Calculated properties

| Formula | Symmetry | System | Theory | Remark | Result | observed |
|---|---|---|---|---|---|---|
| Cd2Zn8Te5SSe4 | Pm | - | PBEsol | doubtful: it includes the strain energy of another functional's geometry | formation energy -0.4 eV/atom | - |
| CsBSe3 | P21/c, #14 | (001) surface, 8.9 Å film | PBEsol | - | ionization potential 4.6 eV | - |
| Ag-Cu-In compound Ag3Cu3In2 | Pmm2, #25 | - | PW91 | - | density of states within about 0.4 eV of the Fermi level 0.302 states/eV per atom | - |
| ordered Si0.125Ge0.875 | Cmm2, #35 | Mn_{Ge} defect (site 4 of 4), under -1% of biaxial strain in the (110) plane, 1 in 28 | PBEsol | - | substitution energy 2.1 eV | - |
| ordered Ga0.8Al0.2P0.8As0.2 | R3m, #160 | (11-20) surface, 3.9 Å film | PBEsol | - | mean distance to the nearest neighbour 2.300 Å; distance between the film's outermost nuclei 2.638 Å; shortest distance between two atoms 2.280 Å | - |
| Ca3PbF8 (calcium lead fluoride) | P4/mmm, #123 | Au_{Pb} defect, 1 in 4 | HSE03 | - | computed widest gap near the Fermi level 4.359 eV; computed gap between filled and empty levels 0.000 eV; net spin moment of the cell 1 μB; largest spin moment on one atom 0.651 μB | - |
| InGaN2 | P3m1 | B substituting for Ga, 1 in 9 | MACE-MPA-0 (machine-learned potential) | - | substitution energy 1.5 eV | - |
| CdSnAs2 (cadmium tin arsenide) | R-3m, #166 | (11-20) surface, 4.0 Å film | rSCAN | - | computed smallest direct gap 1.625 eV | bulk CdSnAs2 (chalcopyrite, I-42d): band gap 0.26 eV |
| Cu-Zn-Pd compound Cu3Zn2Pd | P-3m1, #164 | - | PBEsol | - | volume 13 Å³/atom | - |
| L10 PdAu | - | In_{Pd} defect, 1 in 16 | PBEsol | - | lattice constant a 2.826 Å; lattice constant c 3.968 Å; mean distance from the doped site to its 12 nearest neighbours 2.833 Å; change in volume per atom 0.806 % | - |
| NbWTe4 (niobium tungsten telluride) | - | 2D form | HSE03 | doubtful: this k-mesh is coarse for a metal | work function 5.1 eV | - |
| ordered WS0.5Se1.5 | P3m1, #156 | neutral V_{S} defect, 24-atom cell, from the pure elements | LDA | doubtful: it includes the strain energy of another functional's geometry | formation energy 4.4 eV | - |